DFT results

compound & space group & system & functional & result & lab value \\
\hline
Cr2Te3 & R-3 & - & DFT (PBE) & D_calc 6.429 g/cm³; average nearest-neighbour interatomic distance 2.724 angstrom; lattice parameter a 6.880 angstrom; c lattice constant 18.40 angstrom; average distance from the Te site to its 4 nearest neighbors 2.745 angstrom & Cr2Te3 (P-31c): density = 7 g/cm³ \\
monoclinic Ti3WSi4 & No. 6 & 7.5 GPa & DFT (r2SCAN) & average volume per atom 13.9 Å³/atom & - \\
monoclinic ordered Hf0.5Zr0.5N & No. 12 & uniaxial [100] strain of +3% & DFT (PBE) & lattice parameter a 11.03 angstrom; cell length b 3.195 angstrom; c lattice constant 11.13 angstrom; D_calc 10.25 g/cm³; average nearest-neighbour interatomic distance 2.268 angstrom; minimum first-shell distance around N 2.256 angstrom & - \\
rhombohedral ordered Hg0.5Zn0.5Se0.5Te0.5 & No. 160 & - & DFT (PBE) & average volume per atom 29.9 Å³/atom & - \\